{"formula": "single Cu adatom on Cu(100) with 25% of the surface-layer atoms replaced by Sb", "xc": "RPBE", "remark": "not checked against measurements; the adatom is metastable, as it's lower once it enters or rearranges the surface; the added element's arrangement is assumed", "hopping diffusion barrier in the easiest direction [eV]": 0.340, "barrier for exchange with a surface atom [eV]": 0.166}
{"formula": "titanium trialuminide", "sg": "#139", "case": "W solute, rich limits set by the pure elements or spontaneous vacancies, ignoring other compounds", "xc": "RPBE on r2SCAN geometries", "remark": "the same calculation in r2SCAN missed its lab check; this route is in doubt", "equilibrium activation energy of diffusion by Al vacancies, from its most stable site (Ti-rich) [eV]": 2.59, "equilibrium activation energy of diffusion by Al vacancies, from its most stable site (Al-rich) [eV]": 5.16}
{"formula": "monoclinic zirconium oxide", "sg": "#14", "case": "oxygen self-interstitial (O_i), charge +2, C1 symmetry, local vibrational mode: the only one", "xc": "PBEsol at r2SCAN's lattice", "remark": "its lab check passed, but had no case like this; may lie within the host's longitudinal optical band", "harmonic wavenumber [cm-1]": 818}
{"formula": "H2O2(aq) + Ga(OH)2(OGaF(OH)(H2O))(H2O)(aq) → GaF(OH)(OOH)(H2O)(aq) + Ga(OH)3(H2O)(aq)", "case": "undissociated molecules at 1 mol/L in pure water, no explicit solvent", "xc": "PBE0-D3(BJ)/SMD//B3LYP-D4", "remark": "checked against only a few measurements", "Gibbs energy of reaction at 25 °C [kJ/mol]": 54.6}
{"formula": "amorphous In-Ga-Zn oxide (In:Ga:Zn = 2:3:1)", "case": "O atom (bonded to 1 In and 2 Ga; 2.65 Å from the defect) at an O vacancy holding two H (charge 0; as two H on metals; the missing O was bonded to 1 In and 2 Ga; nearest metals Ga at 1.8 Å, In at 2.1 Å, Ga at 2.5 Å, Zn at 3.3 Å and Ga at 3.4 Å)", "xc": "LAK on r2SCAN geometries", "remark": "such values missed their lab check; a learned potential made the glass", "quadrupole coupling C_Q of ¹⁷O [MHz]": 4.69}
{"formula": "amorphous Na2Si2O5", "case": "reaction Na-O + H2O → Na-OH + H-O of one molecule with one Na-O bond, at one 2.48 Å bond picked for a low transition state, with the attacked Na bonded to 4 O, and the leaving O to 1 Si and 3 Na at angles of 96°, 120° and 121° to the bond", "xc": "transition-state theory on r2SCAN+rVV10", "remark": "not checked against measurements; a learned potential made the glass; other bonds change too; the search is unsure in glasses with a metal; leaves out any barrier to the bond's final parting; no tunnelling or back reaction", "log10 of the rate constant in s⁻¹ (once the molecule is beside the bond, 400 °C)": 9.1, "log10 of the rate constant in s⁻¹ (once the molecule is beside the bond, 900 °C)": 10.9}
{"formula": "an isolated pair of neutral V and I atoms", "case": "lowest electronic state found, relative to the separate atoms", "xc": "scalar-relativistic ωB97M-V", "remark": "not checked against measurements", "interaction energy (0.7 Å apart) [eV]": 639.2, "interaction energy (0.8 Å apart) [eV]": 403.4, "interaction energy (0.9 Å apart) [eV]": 266.0, "interaction energy (1 Å apart) [eV]": 177.4, "interaction energy (1.1 Å apart) [eV]": 117.5, "interaction energy (1.2 Å apart) [eV]": 77.57}
{"formula": "reaction RuH* + H* → Ru* + H2* on Ru/Si-terminated CsCl-type RuSi(110)", "xc": "harmonic transition-state theory on rev-vdW-DF2", "remark": "this method missed its lab check on barriers; a lower path, on which other bonds change too, may exist", "log10 of the forward rate constant in s⁻¹ (200 °C, per site at unit coverages)": -2.4, "log10 of the forward rate constant in s⁻¹ (300 °C, per site at unit coverages)": 0.2, "log10 of the forward rate constant in s⁻¹ (400 °C, per site at unit coverages)": 2.0, "log10 of the backward rate constant in s⁻¹ (300 °C, per site at unit coverages)": 3.6}